Calculated properties

zinc-blende GaAs (F-43m), Nb on Ga's site, in its lowest form at each charge by hybrid DFT (HSE06) → transition level ε(1+/0) measured from the VBM 0.27 eV, pressure coefficient of the energy separation from the VBM up to the (+1/0) level -5 meV/GPa, pressure coefficient of the (+1/0) transition level relative to the conduction band, as depth below the CBM 122 meV/GPa
As substitutional at the W site of freestanding single-layer 2H-WS2 by r2SCAN+rVV10 (remark: such values missed their lab check) → transition level ε(1+/0) measured from the VBM 0.04 eV, transition level ε(1+/0) measured down from the CBM 1.94 eV, Fermi-level position of the +1/0 charge-state transition, with the vacuum level as zero -5.91 eV, transition level ε(0/1-) measured from the VBM 1.06 eV, transition level ε(0/1-) measured down from the CBM 0.91 eV, Fermi-level position of the 0/-1 charge-state transition, with the vacuum level as zero -4.89 eV
Ge4SeS3 (#2), phosphorus-on-sulfur substitution (P_S), ordered alloy, Wyckoff position 2i, coordinated by 3 Ge at an average distance of 2.44 Å by hybrid DFT (HSE06) (remark: may be too deep; a charge may not be stable; a less sure level; not checked against measurements) → transition level ε(1+/0) measured from the VBM 0.01 eV, transition level ε(1+/0) measured down from the CBM 1.63 eV
wurtzite GaN (#186), vacancy–phosphorus complex (V_N–P_N), total spin moment of 0 μB in the +1 charge state and 1 μB in the 0 charge state, with a metastable structure in the +1 charge state by HISS (remark: this method missed its lab check) → transition level ε(1+/0) measured from the VBM 3.18 eV, transition level ε(1+/0) measured down from the CBM 0.88 eV
wurtzite AlN (#186), nitrogen–hafnium complex (N_i–Hf_Al), minimum-energy configuration at every charge state by hybrid DFT (HSE06) (remark: not checked against measurements) → transition level ε(0/2-) measured from the VBM 4.36 eV, pressure coefficient of the energy separation from the VBM up to the (0/-2) level 1 meV/GPa, pressure coefficient of the (0/-2) transition level relative to the conduction band, as depth below the CBM 43 meV/GPa
diamond (C), substitutional hafnium (Hf_C), minimum-energy configuration at every charge state by hybrid DFT (HSE06) → transition level ε(1+/0) measured from the VBM 0.51 eV, pressure coefficient of the energy separation from the VBM up to the (+1/0) level 1 meV/GPa, pressure coefficient of the (+1/0) transition level relative to the conduction band, as depth below the CBM 4 meV/GPa
monoclinic ZrO2 (#14), nitrogen–magnesium complex (N_O–Mg_Zr), minimum-energy configuration at every charge state by DFT (r2SCAN) (remark: its two charges lie on unlike sites or axes; not checked against measurements) → transition level ε(1+/0) measured from the VBM 1.45 eV, pressure coefficient of the energy separation from the VBM up to the (+1/0) level -7 meV/GPa, pressure coefficient of the (+1/0) transition level relative to the conduction band, as depth below the CBM 8 meV/GPa
4H-SiC (#186), carbon–chlorine complex (C_i–Cl_C), hexagonal C site, spin moment 1 μB in charge state 0 and 0 μB in charge state -1 by DD-r2SCAN (remark: it has rearranged away from the named sites) → transition level ε(0/1-) measured from the VBM 3.10 eV, transition level ε(0/1-) measured down from the CBM 0.40 eV
alpha-Al2O3 (#167), aluminum self-interstitial (Al_i), total spin moment of 0 μB in the -1 charge state and 1 μB in the -2 charge state, with a metastable structure in the -1 charge state by hybrid DFT (HSE06) → transition level ε(1-/2-) measured from the VBM 7.44 eV, transition level ε(1-/2-) measured down from the CBM 0.68 eV
single Zn-for-B substitution adjacent to adsorbed atomic hydrogen in a monolayer of hexagonal BN in vacuum by dielectric-dependent range-separated hybrid r2SCAN (remark: such values missed their lab check) → transition level ε(1+/0) measured from the VBM 0.57 eV, Fermi-level position of the +1/0 charge-state transition, with the vacuum level as zero -7.27 eV, transition level ε(0/1-) measured from the VBM 5.42 eV, Fermi-level position of the 0/-1 charge-state transition, with the vacuum level as zero -2.43 eV, transition level ε(1-/2-) measured from the VBM 7.45 eV, Fermi-level position of the -1/-2 charge-state transition, with the vacuum level as zero -0.39 eV
Aurivillius-phase Ta2Bi2SrO9 (#36), copper-on-bismuth substitution (Cu_Bi) by r2SCAN with HSE06 band edges (remark: less sure for a partly filled d or f shell; the host's gap is unsure; this method missed its lab check) → transition level ε(3+/0) measured from the VBM 0.89 eV, transition level ε(3+/0) measured down from the CBM 2.88 eV, transition level ε(0/1-) measured from the VBM 1.60 eV, transition level ε(0/1-) measured down from the CBM 2.16 eV, transition level ε(1-/2-) measured from the VBM 3.27 eV, transition level ε(1-/2-) measured down from the CBM 0.50 eV
rock-salt PbS, ruthenium interstitial (Ru_i) by DD-RSH-CAM (remark: a lower state may be missing; spin-orbit coupling matters here, and is left out; less sure for a partly filled d or f shell; a charge may not be stable; this method missed its lab check) → transition level ε(3+/2+) measured from the VBM 0.06 eV, transition level ε(3+/2+) measured down from the CBM 0.52 eV, transition level ε(2+/1+) measured from the VBM 0.27 eV, transition level ε(2+/1+) measured down from the CBM 0.31 eV, transition level ε(1+/0) measured from the VBM 0.37 eV, transition level ε(1+/0) measured down from the CBM 0.21 eV
β-Ga2O3, vacancy–beryllium complex (V_O–Be_Ga), Ga site with 6 O neighbours at a mean 2.00 Å and O site with 3 Ga neighbours at a mean 1.87 Å, magnetic moment 1 μ_B at q = 0 and 0 μ_B at q = -1, metastable configuration at q = 0 by hybrid DFT (HSE06) (remark: one charge is never the lowest (negative U)) → transition level ε(0/1-) measured from the VBM 2.36 eV, transition level ε(0/1-) measured down from the CBM 1.85 eV
luzonite AlGa3As4, ruthenium-on-gallium substitution (Ru_Ga), alloy with an ordered atomic arrangement by G₀W₀@r2SCAN + r2SCAN relaxation energies (remark: less sure for a partly filled d or f shell; not converged with the cell's size; not checked against measurements) → transition level ε(1+/0) measured from the VBM 0.90 eV
zinc-blende GaSb, vacancy–zinc complex (V_Sb–Zn_Ga), minimum-energy configuration at every charge state by hybrid DFT (HSE06) (remark: not checked against measurements) → transition level ε(2+/0) measured from the VBM 0.11 eV, pressure coefficient of the energy separation from the VBM up to the (+2/0) level -133 meV/GPa, pressure coefficient of the (+2/0) transition level relative to the conduction band, as depth below the CBM 286 meV/GPa
monoclinic HfO2, scandium–fluorine complex (Sc_Hf–F_O), minimum-energy configuration at every charge state by HSEsol (remark: one charge would lose its carrier to a band; not checked against measurements) → transition level ε(0/1-) measured from the VBM 5.68 eV, pressure coefficient of the energy separation from the VBM up to the (0/-1) level 25 meV/GPa, pressure coefficient of the (0/-1) transition level relative to the conduction band, as depth below the CBM -14 meV/GPa